First-principles data

the aqueous cleavage of the Si-N bond of Si(NH2)2F-NH2 (a cluster model of silicon nitride) by HF, 3 further explicit waters, etchant at 1 mol/L, associative path
functional: ωB97M-V/SMD//B3LYP-D4
remark: this method missed its lab check; the change with temperature is unreliable; ωB97M-V's Si-N barriers are far below those from measured etch rates
Gibbs energy barrier at 80 °C (largest rise from the reactants or any minimum reached first): 29.4 kJ/mol
log10 of the Eyring rate per bond in s⁻¹ (80 °C, 1 mol/L of etchant): 8.5

reaction cyclo[CH2CH2CH2CHCHCH]* → chd* + H* on Si-terminated C49-TiSi2(021) (axes a < c < b), chd: 1,3-cyclohexadiene
functional: harmonic transition-state theory on RPBE//rev-vdW-DF2
log10 of the backward rate constant in s⁻¹ (300 °C, per site at unit coverages): 6.6